{"compound": "AgCuFe2O4", "space_group": "P-6m2", "method": "optB86b-vdW", "DOS within ~0.2 eV of EF [states/eV per atom]": 0.835, "spin polarization around the Fermi energy [%]": -96.84, "largest local spin magnetic moment μ_spin [μ_B]": 0.987}
{"compound": "Ba2AuP", "space_group": "R-3m", "method": "PBEsol+D3", "lowest zone-center optical phonon frequency (negative if imaginary) [cm^-1]": 66.52}
{"compound": "InPbS3", "space_group": "P-31m", "method": "r2SCAN+D3(BJ)", "remark": "doubtful: the gap is so narrow that the bands may be crossed or inverted", "theoretical smallest valence-to-conduction band gap at the same k-point [eV]": 0.367}
{"compound": "SrCeHg2", "space_group": "P4/mmm", "method": "r²SCAN", "theoretical energy gap [eV]": 0.00}
{"compound": "Mg3La3Zn2Al", "space_group": "P-62m", "method": "HSE", "ΔHf [eV/atom]": -0.31}
{"compound": "CuAgCdSnS2Se2", "space_group": "P1", "method": "HISS", "mh* (harmonic average over directions) [m0]": 0.366}
{"compound": "kotulskite (PdTe)", "method": "r2SCAN-L", "DOS within ~0.2 eV of EF [states/eV per atom]": 0.555, "Fermi velocity averaged over the Fermi surface [10⁵ m/s]": 5.352}
{"compound": "Mn2B2Si", "space_group": "Cmmm", "system": "(001) biaxial strain, ε∥ = -2.4%, ε⊥ = 0", "method": "PET-OMat-S (machine-learned potential)", "strain energy per atom [meV/atom]": 21.47, "⟨σ∥⟩ (tension positive) [GPa]": -17.25}
{"compound": "NaGeCl3", "space_group": "R3c", "method": "vdW-DF2", "mh* (harmonic average over directions) [m0]": 0.685}
{"compound": "MgCu2VTe4", "space_group": "I-42m", "system": "lattice parameters set to MgCu2SnTe4 values", "method": "HSE", "DOS within ~0.2 eV of EF [states/eV per atom]": 0.337, "spin polarization around the Fermi energy [%]": 85.65, "largest local spin magnetic moment μ_spin [μ_B]": 2.078}
{"compound": "TaMnRu2", "space_group": "P4/mmm", "method": "HSE12s", "volume per atom [Å^3/atom]": 14.8}
{"compound": "LaAlTe2", "space_group": "Pm", "system": "under uniaxial strain of -2.4% in the [001] direction", "method": "r²SCAN", "theoretical smallest valence-to-conduction band gap at the same k-point [eV]": 0.711}